Calculated properties

Within ωB97M-V/SMD//B3LYP-D4, aqueous-phase scission of the tantalum–oxygen bond in TaO(OH)₂-OTaO(OH)₂ (a molecular model for Ta₂O₅) by HCl (route starting with metal binding of the new group, in 1 M pre-associated etchant with 3 extra explicit solvent waters) (remark: this method missed its lab check; rough, as its top isn't a saddle; the metal has fewer neighbors than in many solids, so may react far more easily than its film; the metal may hold too few waters; ωB97M-V's barriers on metals are below measured ones; forms with a further bridge, which can be much lower, were left out) is found to have an overall free-energy barrier ΔG‡ (25 °C, largest climb from the reactants or any earlier minimum) of 36.5 kJ/mol and a decadic logarithm of the Eyring–Polanyi rate per bond in s⁻¹ at 25 °C with the pre-formed etchant complex at 1 mol dm⁻³ of 6.4.

the gas-phase dissociation AlH(NEt2) → AlH + NEt2 was studied in CCSD(T)//ωB97X-D3(BJ) (remark: not checked against measurements), where its bond dissociation energy at 0 K equals 2.45 eV.

An ordered monolayer of the amine C10H6F17N (R-NH2 → RNH2*, R = 1H,1H,2H,2H-perfluorodecyl) on bare Mo(110) (2.86 molecules per nm², 1 per cell) was studied in rev-vdW-DF2 (remark: this kind of calculation missed its lab check), where its monolayer thickness d between the uppermost atoms of the uncoated substrate and of the molecules, neglecting H equals 12.0 Å.

gaseous VH3 (name: vanadium trihydride) was studied in binary-encounter-Bethe (BEB) theory on Hartree-Fock orbitals with an ωB97M-V threshold (remark: not checked against measurements; its ionization threshold is unsure; Hartree-Fock's electronic state may differ from DFT's), where its total ionization cross section at an incident electron energy of 10 eV equals 0.0800 Å², its total ionization cross section at an incident electron energy of 12 eV equals 0.481 Å², its total ionization cross section at an incident electron energy of 15 eV equals 1.47 Å², its total ionization cross section at an incident electron energy of 20 eV equals 2.95 Å², its total ionization cross section at an incident electron energy of 30 eV equals 4.56 Å² and its total ionization cross section at an incident electron energy of 50 eV equals 5.48 Å².

Within LAK, orthorhombic SrPtIn₄ (Cmcm) (after r2SCAN structural relaxation, unit cell with a < c < b) is found to have a ⟨vF⟩ of 8.76 ×10⁵ m/s.

Within r2SCAN+rVV10 with HSE06 band edges, the point defect Ruᵢ in wurtzite CdSe (remark: a lower state may be missing; such peaks were too low in GaN) is found to have an emission maximum assuming radiative hole capture by a center of charge 0 of 1.02 eV.

the first transition state in the aqueous cleavage of the Si-N bond of Si(NH2)2F-NHSiH3 (a cluster model of silicon nitride) by two HF (3 further explicit waters, etchant at 1 mol/L, its parts already together, associative path; at this point: Si-F forms and H transfer) was studied in B3LYP-D4/C-PCM, where its distance between the central Si and the leaving N equals 1.694 Å, its magnitude of the imaginary wavenumber equals 40 cm-1, its length of the partially formed Si-F bond equals 2.591 Å and its ∠(forming bond, bond to LG) equals 80 °.

Within RPBE ΔSCF on r2SCAN+rVV10 geometries, a C atom (bonded to 2 F, and to 2 Ru of the surface) of intact adsorbed CF2 on bare Ru(0001) slab (surface coverage 0.99 nm⁻²) (remark: its lab check passed, but had no case like this) is found to have a C 1s binding energy (referenced to the Fermi level, calibrated to one measured line) of 286.52 eV.

[Co(H₂O)₆]³⁺ + C₂H₂N₃⁻ ⇌ [Co(C₂H₃N₃)(OH)(H₂O)₄]²⁺ + H₂O in water (ligand, in any protonation state: 1,2,4-triazole) was studied in LC-ωPBE-D3(BJ)/SMD//B3LYP-D4 with no outer waters (remark: the same calculation in ωB97M-V/SMD missed its lab check; the method's mean absolute error on like measurements is 8.8 log units), where its log stability constant (log₁₀ K) at 25 °C equals 29.9.

the reaction Al(dmap)Cl* → AlCl* + dmap* on Al/Ni-terminated NiAl(110) (dmap: 1-dimethylamino-2-propoxide) was studied in rev-vdW-DF2 (remark: this method missed its lab check; DFT didn't follow the whole path), where its intrinsic activation energy of the surface step, from the adsorbed reactant equals 1.21 eV.

Within r2SCAN with semicore states, an O atom (bonded to 2 Ga and 1 Zn at 1.86 to 1.96 Å) in amorphous InGaZnO4 of low density (5.24 g/cm³) (defect-free, quenched sample 8) (remark: such values missed their lab check; a learned potential made the glass) is found to have a NQCC C_Q for ¹⁷O of 4.95 MHz.

wurtzite-type AlN with gallium substituted on 12.5% and yttrium on 12.5% of the cation sites (zero pressure, one Al₃₆Ga₆Y₆N₄₈ SQS) was studied in DFT-r2SCAN (remark: the same calculation in r2SCAN+rVV10 missed its lab check), where its square of the thickness-mode electromechanical coupling factor kt equals 8.0 %.

the gas-phase reaction SbH2Me → SbH + CH4 was studied in ωB97M(2)//PBE0-D3(BJ) (remark: not checked against measurements), where its heat of reaction at 298 K (ΔH, negative if exothermic) equals 63.0 kJ/mol.

the aqueous cleavage of the Hf-O bond of Hf(OH)3-OAl(OH)2(H2O) (a cluster model of doped or mixed HfO2) by water (3 extra explicit H2O, pure water, hydrolysis reaction) was studied in ωB97M-V/C-PCM//B3LYP-D4 (remark: this method missed its lab check; the change with temperature is unreliable; the metal has fewer neighbors than in many solids, so may react far more easily than its film; the metal may hold too few waters; ωB97M-V's barriers on metals are below measured ones; forms with a further bridge, which can be much lower, were left out), where its decadic logarithm of the Eyring–Polanyi rate per bond in s⁻¹ at 80 °C in neat water equals 0.1 and its decadic logarithm of the Eyring–Polanyi rate per bond in s⁻¹ at 160 °C in neat water equals 2.2.

Within HSE06 on r2SCAN geometries, a Ga atom (neighbours O at 1.85, 1.87, 1.88 and 1.95 Å; nearest metal Ga at 2.93 Å; 5.34 Å from the defect) at an O vacancy (charge +1; the missing O was bonded to 3 Ga; nearest metals Ga at 1.8 Å, Ga at 2.4 Å, Ga at 2.8 Å, Ga at 2.9 Å and Ga at 3.1 Å) in amorphous indium gallium zinc oxide with an atomic ratio of In:Ga:Zn = 1:4:1 (remark: not checked against measurements; a learned potential made the glass; this method's Ga and In couplings were 30 to 70% too small in two measured radicals; the isotropic part lacks core polarization; this form is never the stable one in HSE06) is found to have a ⁶⁹Ga isotropic hyperfine coupling constant of 47.0 MHz, a ⁶⁹Ga principal hyperfine coupling (smallest in magnitude) of 45.4 MHz, an intermediate-magnitude principal component of the gallium-69 hyperfine interaction of 45.6 MHz and a principal ⁶⁹Ga HFCC (largest in magnitude) of 50.0 MHz.

Within PBE0-D3(BJ)//ωB97X-D3(BJ), the gas-phase dissociative electron attachment e⁻ + SnMe2Br → SnMeBr⁻ + CH3 (remark: not checked against measurements) is found to have an Eth (thermochemical, 0 K) of 0.11 eV.

Within r2SCAN-D4//ωB97X-D3(BJ), the gas-phase ligand exchange Ru(EtCp)(dmpd) + Al(CH3)3 → Ru(dmpd)(CH3) + Al(EtCp)(CH3)2 (dmpd: 2,4-dimethylpentadienyl) (remark: not checked against measurements) is found to have a heat of reaction ΔH at 298 K of 224.7 kJ/mol.

The point defect Cr_Al in cubic RuAl (Pm-3m) was studied in RPBE + defect scattering theory (remark: not checked against measurements; it's magnetic in only some functionals), where its residual resistivity per atomic percent in the dilute limit equals 5.00 μΩ cm per at.%.

a single Ir adatom at a close-packed step of fcc Co(100) was studied in RPBE (remark: the same calculation in r2SCAN+rVV10 missed its lab check on metal adatoms; the adatom is metastable, as it's lower once it enters or rearranges the surface), where its E_ads(step foot) relative to the gas-phase atom (negative = exothermic) equals -5.909 eV.

Within DFT-HSE06, O-deficient site (V_O) with added N close to the a-HfO₂/a-InGa₃Zn₂O₈ interface (2.5 angstroms inside the InGa₃Zn₂O₈ (amorphous) from interface 1) (remark: one site in one model) is found to have a total spin moment in charge state +1 of 0.00 μB, a closest-neighbor bond length of the N atom, to O, charge state +1 of 1.479 Å and a partial charge of the nitrogen atom from intrinsic atomic orbitals, charge state +1 of -0.65 e.

InP (F-43m) with Mg replacing 3.7% of the In atoms (7.3×10²⁰ cm⁻³) (periodic doping with neutral atoms, cell held at the pristine r2SCAN+rVV10 size and shape) was studied in DFT-r2SCAN (remark: not checked against measurements), where its difference in Fermi level depth in the valence band (with SOC minus without, undoped host, rigid bands, equal hole count) equals 0.027 eV.

a three-coordinate Si site (bonded to 2 Si and 1 O) close to the interface in the Si(001)/nitrided SiO₂ IL/HfO₂ stack (0.4 Å into the Si from interface 4, the lower (001) face of Si against SiO2, total charge 0, reaction: Si• + H2 → Si-H + H) was studied in RPBE + transition-state theory with a kT/h prefactor (remark: one path at one site in one model; the released atom ends up bonded, not free; more than one step, with one saddle converged; the same calculation in HSE06 missed its lab check), where its log10 of the ZPE-corrected forward rate constant in s⁻¹ at 125 °C equals -0.3 and its log10 of the ZPE-corrected forward rate constant in s⁻¹ at 400 °C equals 5.3.

Within ωB97X-D3(BJ), the transition state for the gas-phase addition reaction MoO₂F₂ + SiH₂Cl₂ → MoO(SiH₂ClO)ClF₂ (singlet pathway) is found to have a magnitude of the imaginary wavenumber of 185 cm-1 and a sum of Hirshfeld atomic charges Σq over the fragment from reactant 1 of 0.03 e.

Within RPBE + a wind-force scattering model, a single Al self-diffusion hop by the vacancy mechanism in orthorhombic Al₂Ti (Cmmm) (2.71 Å hop between equivalent Al 4j sites, jump vector (0.5, -0.15, 0) in fractional coordinates, a < b) (remark: the same calculation in r2SCAN missed its lab check; the scattering model may not suit this case; its sign is often wrong in transition metals) is found to have an electron-wind coefficient K = Z*_wind ρ for current along the jump (negative for a push along the electron flow) of 34 μΩ cm.

Within rev-vdW-DF2, a layer of adsorbed Cl atoms on Ni/Si-terminated NiSi(010) (lattice parameters b < a < c) (periodic surface cell of 1.16 square nanometres) is found to have a work function for an areal density of 11.3 adsorbates per nm² of 5.73 eV and an average net Bader charge on each adsorbate at 11.3 nm^-2 of -0.59 e.

An O atom (in C6H15O3Si; bonded to C and Si; one of 2 alike) of reacted Si(OEt)4 (split into C6H15O3Si (on Ir and O) and C2H5O (on Ir)) on p(2×2)-O/Ir(111) (0.25 ML, fcc hollow) (surface coverage 0.98 nm⁻²) was studied in RPBE ΔSCF on r2SCAN+rVV10 geometries (remark: its lab check passed, but had no case like this; other products may be lower), where its O 1s binding energy (referenced to the Fermi level, calibrated to one measured line) equals 531.32 eV.

aq. HO₂⁻ oxidation of GeH₂(OH)-SnH₃ (Ge-Sn bond, cluster model for GeSn) (3 additional explicit water molecules, 1 M etchant, single-step oxidation) was studied in PBE0-D3(BJ)/SMD//B3LYP-D4 (remark: this method missed its lab check), where its Gibbs free energy of association of the separated reactants into the reactant complex at 25 °C equals 8.7 kJ/mol, its Gibbs energy of the transition state relative to the separated reactants (Ge-O forms, Sn-O forms, Ge-Sn breaks, O-O breaks and H transfer, 25 °C) equals 55.1 kJ/mol and its Gibbs free energy of the product complex relative to the separated reactants at 25 °C equals -325.3 kJ/mol.

O on N's site in Si2N2O (Cmc21) (in its lowest form at each charge) was studied in DD-r2SCAN (remark: not checked against measurements), where its lowest of the three principal elastic dipole components, charge -1, Fermi level pinned to the VBM (positive = lattice dilation) equals -10.3 eV, its intermediate principal double-force moment of the defect (elastic dipole, positive = expansive), charge -1, Fermi level at the top of the valence band equals 2.6 eV and its maximum principal elastic dipole, charge -1, EF − E_VBM = 0 (positive for expansion) equals 12.0 eV.

wurtzite-type GaN with gadolinium substituted on 8.33% of the cation sites (unstressed single-domain crystal, disorder represented by a single Ga₄₄Gd₄N₄₈ quasirandom cell) was studied in DFT (LDA) (remark: not checked against measurements), where its C11 equals 321 GPa, its C12 equals 137 GPa, its C13 equals 112 GPa, its C33 equals 338 GPa and its C44 equals 84 GPa.

an Ag atom dissolved interstitially in amorphous Na₂Si₂O₅ (charge state -1, averaged over the lowest-energy site in each cell) was studied in DFT-r2SCAN (remark: this method missed its lab check; a learned potential made the glass), where its separation of the silver atom from its closest neighbor equals 2.71 Å.

Within r2SCAN+rVV10, one molecule of Cl₂ on freestanding holey graphene with one carbon hexagon removed and the 6 C atoms bordering the hole exchanged for O (in its well within the opening) is found to have an aperture expansion (mean in-plane nearest-neighbor displacement away from the guest) of 0.02 Å, a max. atomic displacement (sheet) of 0.02 Å and a total spin moment Ms of 0.00 μB.

Within DFT-r2SCAN, the coincidence interface of Cu(001) with TiN(001) (matched at 13:9 surface cells, rotated by 33.7°, TiN strained by 1.5% and 1.5%) (remark: this method missed its lab check; an idealized interface) is found to have an adhesion energy of 1.32 J/m2 and a work of separation W_sep without interfacial atom transfer of 1.44 J/m2.